First-principles data

At the r2SCAN level, potassium orthomolybdate [#12] shows a ρ of 3.12 g/cm^3, an energy relative to the most stable decomposition products of -135 meV per atom and an E<sub>coh</sub> per atom of 4.95 eV per atom. When K2MoO4 (C2/m) is measured, the density is 3.105 g/cm³ (monoclinic, X-ray powder diffraction).

According to vdW-DF-cx, Pt<sub>2</sub>In<sub>3</sub> [#164] has a ρ of 12.23 g/cm^3, an energy relative to the most stable decomposition products of -6 meV per atom and a N(E<sub>F</sub>) of 0.23 per eV per atom.

At the r2SCAN level, K2NiF4-type Ca2SiO4 [I4/mmm] shows a ρ of 3.87 g/cm^3, an energy relative to the most stable decomposition products of 157 meV per atom and an E<sub>coh</sub> per atom of 6.04 eV per atom. Experiment gives Ca2SiO4 (monoclinic (belite), P21/c) a density of 3.28 g/cm³.

According to r2SCAN, Ba3Ga3As [Imm2] has a ρ of 5.23 g/cm^3, an energy relative to the most stable decomposition products of 120 meV per atom, an E<sub>coh</sub> per atom of 3.23 eV per atom and a N(E<sub>F</sub>) of 0.40 per eV per atom.

At the r2SCAN level, Fe<sub>5</sub>Ni [#65] shows a ρ of 8.05 g/cm^3, an energy relative to the most stable decomposition products of 8 meV per atom, an E<sub>coh</sub> per atom of 4.71 eV per atom and a N(E<sub>F</sub>) of 0.52 per eV per atom.

At the r2SCAN level, Th<sub>5</sub>Ge<sub>4</sub>As [#71] shows a ρ of 9.01 g/cm^3, an energy relative to the most stable decomposition products of 1 meV per atom, an E<sub>coh</sub> per atom of 5.88 eV per atom and a N(E<sub>F</sub>) of 0.32 per eV per atom.

According to r2SCAN, Ti4VGe3 [P6322] has a ρ of 6.16 g/cm^3, an energy relative to the most stable decomposition products of 6 meV per atom, an E<sub>coh</sub> per atom of 5.09 eV per atom and a N(E<sub>F</sub>) of 0.55 per eV per atom.

According to r2SCAN, Y<sub>5</sub>AsS<sub>4</sub> [#87] has a ρ of 4.92 g/cm^3, an energy relative to the most stable decomposition products of 0 meV per atom, an E<sub>coh</sub> per atom of 5.71 eV per atom and a N(E<sub>F</sub>) of 0.42 per eV per atom.

At the r²SCAN+U level, zinc iron oxide [#74] shows a ρ of 5.38 g/cm^3 and an energy relative to the most stable decomposition products of 23 meV per atom. In the lab, ZnFe2O4 (Fd-3m) shows a density of 5.33 g/cm³ (293 K).

At the r2SCAN level, IrTaO4 [I41md] shows a ρ of 10.66 g/cm^3, an energy relative to the most stable decomposition products of 95 meV per atom and an E<sub>coh</sub> per atom of 6.47 eV per atom.

At the r2SCAN level, Ag<sub>2</sub>CdSnSeS<sub>3</sub> [#8] shows a ρ of 5.09 g/cm^3, an energy relative to the most stable decomposition products of 7 meV per atom and an E<sub>coh</sub> per atom of 3.11 eV per atom.

At the r2SCAN level, paolovite (Pd<sub>2</sub>Sn) shows a ρ of 10.92 g/cm^3, an energy relative to the most stable decomposition products of -12 meV per atom, an E<sub>coh</sub> per atom of 4.35 eV per atom and a N(E<sub>F</sub>) of 0.36 per eV per atom. In the lab, Pd2Sn (Pnma) shows a density of 11.08 g/cm³ (paolovite, calculated from cell, X-ray).

At the r²SCAN+U level, Ag<sub>2</sub>ZnMnO<sub>4</sub> [#13] shows a ρ of 6.91 g/cm^3 and an energy relative to the most stable decomposition products of -36 meV per atom.

At the r2SCAN level, HfTi<sub>2</sub>N [#65] shows a ρ of 8.08 g/cm^3, an energy relative to the most stable decomposition products of -28 meV per atom, an E<sub>coh</sub> per atom of 6.26 eV per atom and a N(E<sub>F</sub>) of 0.39 per eV per atom.

According to r2SCAN, La<sub>5</sub>As<sub>4</sub>S [#87] has a ρ of 5.89 g/cm^3, an energy relative to the most stable decomposition products of 0 meV per atom, an E<sub>coh</sub> per atom of 5.40 eV per atom and a N(E<sub>F</sub>) of 0.23 per eV per atom.

At the r²SCAN+rVV10 level, Ge2S3 [C2/m] shows a ρ of 3.09 g/cm^3, an energy relative to the most stable decomposition products of 54 meV per atom and an E<sub>coh</sub> per atom of 3.78 eV per atom.

At the r²SCAN+rVV10 level, Cs<sub>2</sub>Mg<sub>2</sub>Te<sub>3</sub> [#12] shows a ρ of 4.14 g/cm^3, an energy relative to the most stable decomposition products of 37 meV per atom and an E<sub>coh</sub> per atom of 3.03 eV per atom.

At the r²SCAN+rVV10 level, antiperovskite Y<sub>3</sub>SnC shows a ρ of 5.71 g/cm^3, an energy relative to the most stable decomposition products of -38 meV per atom, an E<sub>coh</sub> per atom of 5.65 eV per atom and a N(E<sub>F</sub>) of 0.43 per eV per atom.

At the r2SCAN level, PbPd2O4 [I41/a] shows a ρ of 9.40 g/cm^3, an energy relative to the most stable decomposition products of 1 meV per atom, an E<sub>coh</sub> per atom of 4.00 eV per atom and a N(E<sub>F</sub>) of 0.45 per eV per atom.

At the r2SCAN level, V<sub>2</sub>Cu [#71] shows a ρ of 6.95 g/cm^3, an energy relative to the most stable decomposition products of 141 meV per atom, an E<sub>coh</sub> per atom of 4.27 eV per atom and a N(E<sub>F</sub>) of 0.69 per eV per atom.

At the r²SCAN+rVV10 level, ordered Ba<sub>0.2</sub>Sr<sub>0.8</sub>O [#12] shows a ρ of 5.31 g/cm^3, an energy relative to the most stable decomposition products of 17 meV per atom and an E<sub>coh</sub> per atom of 5.41 eV per atom.

At the r²SCAN+rVV10 level, CuGa2AsTe2 [I-4m2] shows a ρ of 5.81 g/cm^3, an energy relative to the most stable decomposition products of 17 meV per atom and an E<sub>coh</sub> per atom of 3.37 eV per atom.

At the PBEsol level, 211 MAX phase Hf<sub>2</sub>AlC shows a ρ of 10.10 g/cm^3, an energy relative to the most stable decomposition products of 7 meV per atom and a N(E<sub>F</sub>) of 0.27 per eV per atom. Measurements on it find a density of 9.94 g/cm³ (theoretical density from lattice parameters).

According to r2SCAN, Cu<sub>3</sub>Ir<sub>4</sub>O<sub>12</sub> [#204] has a ρ of 9.55 g/cm^3, an energy relative to the most stable decomposition products of 72 meV per atom, an E<sub>coh</sub> per atom of 4.70 eV per atom and a N(E<sub>F</sub>) of 0.69 per eV per atom.

At the r²SCAN+rVV10 level, CuIn<sub>2</sub>AsTe<sub>2</sub> [#119] shows a ρ of 5.90 g/cm^3, an energy relative to the most stable decomposition products of 2 meV per atom and an E<sub>coh</sub> per atom of 3.25 eV per atom.

At the r²SCAN+rVV10 level, BaIn [Cmcm] shows a ρ of 5.15 g/cm^3, an energy relative to the most stable decomposition products of 37 meV per atom, an E<sub>coh</sub> per atom of 2.99 eV per atom and a N(E<sub>F</sub>) of 0.11 per eV per atom.

At the r2SCAN level, Ag2GeS3 [P21/c] shows a ρ of 4.67 g/cm^3, an energy relative to the most stable decomposition products of 11 meV per atom and an E<sub>coh</sub> per atom of 3.37 eV per atom. In experiments on Ag2GeS3 (orthorhombic, Cmc21), the density is 4.82 g/cm³ (experimental).

According to r2SCAN, CuGaGeS<sub>4</sub> [#82] has a ρ of 3.93 g/cm^3, an energy relative to the most stable decomposition products of 2 meV per atom and an E<sub>coh</sub> per atom of 3.76 eV per atom. As measured, CuGaGeS4 (tetragonal) has a density of 3.88 g/cm³ (calculated from lattice parameters, X-ray).

At the r2SCAN level, MgSiO3 [P-1] shows a ρ of 3.21 g/cm^3, an energy relative to the most stable decomposition products of 109 meV per atom and an E<sub>coh</sub> per atom of 5.93 eV per atom. Experimentally, MgSiO3 (enstatite, orthorhombic, Pbca) has a density of 3.21 g/cm³.

At the r2SCAN level, strontium orthogermanate [#14] shows a ρ of 4.96 g/cm^3, an energy relative to the most stable decomposition products of -51 meV per atom and an E<sub>coh</sub> per atom of 5.44 eV per atom.

According to r2SCAN, CdGaON [#29] has a ρ of 6.56 g/cm^3, an energy relative to the most stable decomposition products of 51 meV per atom and an E<sub>coh</sub> per atom of 3.82 eV per atom.

According to r2SCAN, Li2SrSiTe4 [I-42m] has a ρ of 4.38 g/cm^3, an energy relative to the most stable decomposition products of -3 meV per atom and an E<sub>coh</sub> per atom of 3.34 eV per atom.